Calculations on C<sub>6</sub>H<sub>16</sub>N<sub>6</sub>NiS<sub>2</sub> (P-1) with r²SCAN+rVV10 yield a density-of-states mass of conduction electrons of 4.0 m_e, a conduction band effective density of states N<sub>c</sub> at room temperature of 2e+20 cm⁻³, an energy distance from the lowest conduction band to the next of 1.97 eV, a hole effective mass of 10 m_e, a hole DOS mass m<sub>dh</sub> of 13 m_e and a 300 K effective density of valence-band states N<sub>V</sub> of 1.2e+21 cm⁻³.

With DFT-r2SCAN, we obtain for Li<sub>2</sub>P<sub>2</sub>Ra (I4/mmm) a density-of-states mass of conduction electrons of 1.4 m_e, a conduction band effective density of states N<sub>c</sub> at room temperature of 4e+19 cm⁻³, an energy distance from the lowest conduction band to the next of 0.24 eV, a hole effective mass of 0.65 m_e, a hole DOS mass m<sub>dh</sub> of 2.1 m_e and a 300 K effective density of valence-band states N<sub>V</sub> of 7.6e+19 cm⁻³.

Calculations on C<sub>15</sub>H<sub>21</sub>BrO<sub>2</sub> (P2<sub>1</sub>) with r²SCAN+rVV10 yield a density-of-states mass of conduction electrons of 7.5 m_e, a conduction band effective density of states N<sub>c</sub> at room temperature of 5.2e+20 cm⁻³, an energy distance from the lowest conduction band to the next of 0.00 eV, a hole effective mass of 6.2 m_e, a hole DOS mass m<sub>dh</sub> of 5.0 m_e and a 300 K effective density of valence-band states N<sub>V</sub> of 2.8e+20 cm⁻³.

Calculations on GeK<sub>2</sub>O<sub>6</sub>Te (R3) with DFT-r2SCAN yield a density-of-states mass of conduction electrons of 0.53 m_e, a conduction band effective density of states N<sub>c</sub> at room temperature of 9.7e+18 cm⁻³, an energy distance from the lowest conduction band to the next of 2.92 eV, a hole effective mass of 9.9 m_e, a hole DOS mass m<sub>dh</sub> of 25 m_e and a 300 K effective density of valence-band states N<sub>V</sub> of 3.2e+21 cm⁻³.

With r²SCAN+U+rVV10, we obtain for CdCl<sub>5</sub>MnTl (C2/c) a density-of-states mass of conduction electrons of 2.4 m_e, a conduction band effective density of states N<sub>c</sub> at room temperature of 9.1e+19 cm⁻³, an energy separation to the next conduction band of the same spin of 0.16 eV, a hole effective mass of 3.5 m_e, a hole DOS mass m<sub>dh</sub> of 4.8 m_e and a 300 K effective density of valence-band states N<sub>V</sub> of 2.6e+20 cm⁻³.

With r²SCAN+U+rVV10, we obtain for Br<sub>5</sub>HgMnRb (C2/c) a density-of-states mass of conduction electrons of 0.60 m_e, a conduction band effective density of states N<sub>c</sub> at room temperature of 1.2e+19 cm⁻³, an energy separation to the next conduction band of the same spin of 0.33 eV, a hole effective mass of 5.1 m_e, a hole DOS mass m<sub>dh</sub> of 5.0 m_e and a 300 K effective density of valence-band states N<sub>V</sub> of 2.8e+20 cm⁻³.

Calculations on barium gallate (P6<sub>3</sub>) with DFT-r2SCAN yield a density-of-states mass of conduction electrons of 0.39 m_e, a conduction band effective density of states N<sub>c</sub> at room temperature of 6.1e+18 cm⁻³, an energy distance from the lowest conduction band to the next of 1.79 eV, a hole effective mass of 5.9 m_e, a hole DOS mass m<sub>dh</sub> of 6.7 m_e and a 300 K effective density of valence-band states N<sub>V</sub> of 4.3e+20 cm⁻³.

With r²SCAN+U, we obtain for Ce<sub>2</sub>LaO<sub>8</sub>U (Pmmm) a density-of-states mass of conduction electrons of 9.3 m_e, a conduction band effective density of states N<sub>c</sub> at room temperature of 7.1e+20 cm⁻³, an energy separation to the next conduction band of the same spin of 0.00 eV, a hole effective mass of 19 m_e, a hole DOS mass m<sub>dh</sub> of 11 m_e and a 300 K effective density of valence-band states N<sub>V</sub> of 9.3e+20 cm⁻³.

With DFT-r2SCAN, we obtain for CuF<sub>4</sub>Sr (I4/mcm) a density-of-states mass of conduction electrons of 30 m_e, a conduction band effective density of states N<sub>c</sub> at room temperature of 4e+21 cm⁻³, an energy separation to the next conduction band of the same spin of 0.00 eV, a hole DOS mass m<sub>dh</sub> of 21 m_e, a 300 K effective density of valence-band states N<sub>V</sub> of 2.3e+21 cm⁻³ and a ΔE to next VB (same spin) of 0.00 eV.

With DFT-r2SCAN, we obtain for CaGeO<sub>5</sub>Sn (C2/c) a density-of-states mass of conduction electrons of 0.36 m_e, a conduction band effective density of states N<sub>c</sub> at room temperature of 5.4e+18 cm⁻³, an energy distance from the lowest conduction band to the next of 2.66 eV, a hole effective mass of 3.7 m_e, a hole DOS mass m<sub>dh</sub> of 8.5 m_e and a 300 K effective density of valence-band states N<sub>V</sub> of 6.2e+20 cm⁻³.

With DFT-r2SCAN, we obtain for Se<sub>5</sub>Y<sub>2</sub>Zr (Pnma) a density-of-states mass of conduction electrons of 0.95 m_e, a conduction band effective density of states N<sub>c</sub> at room temperature of 2.3e+19 cm⁻³, an energy distance from the lowest conduction band to the next of 0.17 eV, a hole effective mass of 0.62 m_e, a hole DOS mass m<sub>dh</sub> of 0.60 m_e and a 300 K effective density of valence-band states N<sub>V</sub> of 1.2e+19 cm⁻³.

With DFT-r2SCAN, we obtain for GaGeLi<sub>3</sub>O<sub>5</sub> (Pna2<sub>1</sub>) a density-of-states mass of conduction electrons of 0.49 m_e, a conduction band effective density of states N<sub>c</sub> at room temperature of 8.5e+18 cm⁻³, an energy distance from the lowest conduction band to the next of 0.38 eV, a hole effective mass of 15 m_e, a hole DOS mass m<sub>dh</sub> of 24 m_e and a 300 K effective density of valence-band states N<sub>V</sub> of 3e+21 cm⁻³.

With r²SCAN+rVV10, we obtain for In<sub>2</sub>S<sub>5</sub>Sn (P1) a density-of-states mass of conduction electrons of 0.29 m_e, a conduction band effective density of states N<sub>c</sub> at room temperature of 3.9e+18 cm⁻³, an energy distance from the lowest conduction band to the next of 1.26 eV, a hole effective mass of 1.5 m_e, a hole DOS mass m<sub>dh</sub> of 2.6 m_e and a 300 K effective density of valence-band states N<sub>V</sub> of 1e+20 cm⁻³.

With DFT-r2SCAN, we obtain for SrZnPdF6 (P312) a density-of-states mass of conduction electrons of 15 m_e, a conduction band effective density of states N<sub>c</sub> at room temperature of 1.5e+21 cm⁻³, an energy separation to the next conduction band of the same spin of 0.00 eV, an absolute energy difference between the majority- and minority-spin conduction band edges of 1.75 eV, a hole effective mass of 15 m_e and a hole DOS mass m<sub>dh</sub> of 9.9 m_e.

With r²SCAN+U, we obtain for Ca2Fe2O5 (Pnma) a density-of-states mass of conduction electrons of 12 m_e, a conduction band effective density of states N<sub>c</sub> at room temperature of 9.9e+20 cm⁻³, an energy separation to the next conduction band of the same spin of 0.00 eV, a hole effective mass of 0.78 m_e, a hole DOS mass m<sub>dh</sub> of 2.0 m_e and a 300 K effective density of valence-band states N<sub>V</sub> of 6.9e+19 cm⁻³.

With r²SCAN+U, we obtain for Yb2Co3O8 (C2) a density-of-states mass of conduction electrons of 34 m_e, a conduction band effective density of states N<sub>c</sub> at room temperature of 4.9e+21 cm⁻³, an energy separation to the next conduction band of the same spin of 0.00 eV, an absolute energy difference between the majority- and minority-spin conduction band edges of 1.03 eV, a hole effective mass of 5.9 m_e and a hole DOS mass m<sub>dh</sub> of 6.6 m_e.

Calculations on trizinc tellurate (C2/c) with DFT-r2SCAN yield a density-of-states mass of conduction electrons of 0.26 m_e, a conduction band effective density of states N<sub>c</sub> at room temperature of 3.4e+18 cm⁻³, an energy distance from the lowest conduction band to the next of 1.87 eV, a hole effective mass of 3.2 m_e, a hole DOS mass m<sub>dh</sub> of 2.8 m_e and a 300 K effective density of valence-band states N<sub>V</sub> of 1.2e+20 cm⁻³.

Calculations on CaH<sub>6</sub>LaNa (P3) with DFT-r2SCAN yield a density-of-states mass of conduction electrons of 2.6 m_e, a conduction band effective density of states N<sub>c</sub> at room temperature of 1e+20 cm⁻³, an energy distance from the lowest conduction band to the next of 0.46 eV, a hole effective mass of 2.1 m_e, a hole DOS mass m<sub>dh</sub> of 6.2 m_e and a 300 K effective density of valence-band states N<sub>V</sub> of 3.9e+20 cm⁻³.

Calculations on Zn4TeSe3 (P-43m) with r²SCAN+rVV10 yield a density-of-states mass of conduction electrons of 0.13 m_e, a conduction band effective density of states N<sub>c</sub> at room temperature of 1.2e+18 cm⁻³, an energy distance from the lowest conduction band to the next of 1.39 eV, a hole effective mass of 0.61 m_e, a hole DOS mass m<sub>dh</sub> of 1.8 m_e and a 300 K effective density of valence-band states N<sub>V</sub> of 6.1e+19 cm⁻³.

Calculations on Cs6PbF8 (R-3) with DFT-r2SCAN yield a density-of-states mass of conduction electrons of 1.9 m_e, a conduction band effective density of states N<sub>c</sub> at room temperature of 6.7e+19 cm⁻³, an energy distance from the lowest conduction band to the next of 0.24 eV, a hole effective mass of 36 m_e, a hole DOS mass m<sub>dh</sub> of 23 m_e and a 300 K effective density of valence-band states N<sub>V</sub> of 2.8e+21 cm⁻³.

Calculations on Ag4CdGe2S7 (Cc) with DFT-r2SCAN yield a density-of-states mass of conduction electrons of 0.18 m_e, a conduction band effective density of states N<sub>c</sub> at room temperature of 1.9e+18 cm⁻³, an energy distance from the lowest conduction band to the next of 1.01 eV, a hole effective mass of 1.7 m_e, a hole DOS mass m<sub>dh</sub> of 2.7 m_e and a 300 K effective density of valence-band states N<sub>V</sub> of 1.1e+20 cm⁻³.

Calculations on Cl<sub>2</sub>F<sub>7</sub>Rb (P-1) with DFT-r2SCAN yield a density-of-states mass of conduction electrons of 4.2 m_e, a conduction band effective density of states N<sub>c</sub> at room temperature of 2.2e+20 cm⁻³, an energy distance from the lowest conduction band to the next of 0.23 eV, a hole effective mass of 28 m_e, a hole DOS mass m<sub>dh</sub> of 19 m_e and a 300 K effective density of valence-band states N<sub>V</sub> of 2e+21 cm⁻³.

With DFT-r2SCAN, we obtain for Be<sub>4</sub>C<sub>6</sub>K<sub>6</sub>O<sub>19</sub> (R-3) a density-of-states mass of conduction electrons of 0.79 m_e, a conduction band effective density of states N<sub>c</sub> at room temperature of 1.8e+19 cm⁻³, an energy distance from the lowest conduction band to the next of 0.79 eV, a hole DOS mass m<sub>dh</sub> of 33 m_e, a 300 K effective density of valence-band states N<sub>V</sub> of 4.7e+21 cm⁻³ and a VB1–VB2 splitting of 0.00 eV.

With r²SCAN+rVV10, we obtain for BiGdTe<sub>3</sub> (R3m) a density-of-states mass of conduction electrons of 1.6 m_e, a conduction band effective density of states N<sub>c</sub> at room temperature of 4.9e+19 cm⁻³, an energy separation to the next conduction band of the same spin of 0.11 eV, a hole effective mass of 0.65 m_e, a hole DOS mass m<sub>dh</sub> of 0.88 m_e and a 300 K effective density of valence-band states N<sub>V</sub> of 2.1e+19 cm⁻³.

With DFT-r2SCAN, we obtain for ordered Rb<sub>0.5</sub>Na<sub>0.5</sub>BH<sub>4</sub> (P3m1) a density-of-states mass of conduction electrons of 0.80 m_e, a conduction band effective density of states N<sub>c</sub> at room temperature of 1.8e+19 cm⁻³, an energy distance from the lowest conduction band to the next of 1.02 eV, a hole effective mass of 13 m_e, a hole DOS mass m<sub>dh</sub> of 27 m_e and a 300 K effective density of valence-band states N<sub>V</sub> of 3.4e+21 cm⁻³.

Calculations on KIrIO6 (P312) with DFT-r2SCAN yield a density-of-states mass of conduction electrons of 8.6 m_e, a conduction band effective density of states N<sub>c</sub> at room temperature of 6.4e+20 cm⁻³, an energy separation to the next conduction band of the same spin of 1.51 eV, an absolute energy difference between the majority- and minority-spin conduction band edges of 1.37 eV, a hole effective mass of 3.3 m_e and a hole DOS mass m<sub>dh</sub> of 2.3 m_e.

Calculations on C<sub>18</sub>H<sub>17</sub>N<sub>3</sub>S<sub>2</sub> (P2<sub>1</sub>) with r²SCAN+rVV10 yield a density-of-states mass of conduction electrons of 6.9 m_e, a conduction band effective density of states N<sub>c</sub> at room temperature of 4.5e+20 cm⁻³, an energy distance from the lowest conduction band to the next of 0.00 eV, a hole effective mass of 11 m_e, a hole DOS mass m<sub>dh</sub> of 7.1 m_e and a 300 K effective density of valence-band states N<sub>V</sub> of 4.7e+20 cm⁻³.

Calculations on Na2MoF8 (P1) with DFT-r2SCAN yield a density-of-states mass of conduction electrons of 9.6 m_e, a conduction band effective density of states N<sub>c</sub> at room temperature of 7.5e+20 cm⁻³, an energy distance from the lowest conduction band to the next of 1.77 eV, a hole DOS mass m<sub>dh</sub> of 32 m_e, a 300 K effective density of valence-band states N<sub>V</sub> of 4.6e+21 cm⁻³ and a VB1–VB2 splitting of 0.09 eV.

Calculations on B<sub>3</sub>Ba<sub>3</sub>InO<sub>9</sub> (R-3) with DFT-r2SCAN yield a density-of-states mass of conduction electrons of 0.66 m_e, a conduction band effective density of states N<sub>c</sub> at room temperature of 1.3e+19 cm⁻³, an energy distance from the lowest conduction band to the next of 1.38 eV, a hole effective mass of 12 m_e, a hole DOS mass m<sub>dh</sub> of 18 m_e and a 300 K effective density of valence-band states N<sub>V</sub> of 1.9e+21 cm⁻³.

Calculations on Ag<sub>4</sub>AuBr<sub>5</sub> (R3m) with r²SCAN+rVV10 yield a density-of-states mass of conduction electrons of 0.14 m_e, a conduction band effective density of states N<sub>c</sub> at room temperature of 1.4e+18 cm⁻³, an energy distance from the lowest conduction band to the next of 1.09 eV, a hole effective mass of 0.63 m_e, a hole DOS mass m<sub>dh</sub> of 1.6 m_e and a 300 K effective density of valence-band states N<sub>V</sub> of 4.9e+19 cm⁻³.

Calculations on AuO<sub>2</sub>Ra (C2/m) with DFT-r2SCAN yield a density-of-states mass of conduction electrons of 1.7 m_e, a conduction band effective density of states N<sub>c</sub> at room temperature of 5.6e+19 cm⁻³, an energy distance from the lowest conduction band to the next of 1.37 eV, a hole effective mass of 1.1 m_e, a hole DOS mass m<sub>dh</sub> of 1.2 m_e and a 300 K effective density of valence-band states N<sub>V</sub> of 3.2e+19 cm⁻³.

Calculations on C<sub>10</sub>H<sub>9</sub>NO<sub>3</sub>S (P-1) with r²SCAN+rVV10 yield a density-of-states mass of conduction electrons of 8.3 m_e, a conduction band effective density of states N<sub>c</sub> at room temperature of 6e+20 cm⁻³, an energy distance from the lowest conduction band to the next of 0.10 eV, a hole effective mass of 5.5 m_e, a hole DOS mass m<sub>dh</sub> of 8.5 m_e and a 300 K effective density of valence-band states N<sub>V</sub> of 6.2e+20 cm⁻³.